First-principles data

## GaSe (P63/mmc), (10-10) surface, 16.3 Å film
WC results
calculated band gap: 0.00 eV
measured: bulk GaSe (phase not stated): band gap = 2.05 eV (298 K)

## beta-gallium oxide(001) slab (No. 12), t$_{film}$ = 11.3 Å
DFT (LDA) results
calculated band gap: 1.12 eV
measured: bulk Ga2O3 (β, C2/m): optical gap = 4.7 eV (single crystal, (001) face, UV transmission)

## Pb$_{3}$Sn$_{2}$Se$_{2}$Te$_{3}$(010) slab (No. 44), t$_{film}$ = 6.3 Å
DFT-HSE06 results
calculated band gap: 1.08 eV

## tin platinum sulfide (SnPtS$_{4}$) (No. 10), sheet, 2L
DFT (LDA) results
calculated band gap: 1.14 eV